Simulation summary

Task: estimate the PBE0-D3(BJ)//ωB97X-D3(BJ) result for the exchange reaction Rh(C2H5)Cl2(g) + Zn(C2H5)2(g) → Rh(C2H5)2Cl(g) + Zn(C2H5)Cl(g) (remark: not checked against measurements; a ground state's spin is unsure).
Answer: Δ_rH(298 K) -140.6 kJ mol⁻¹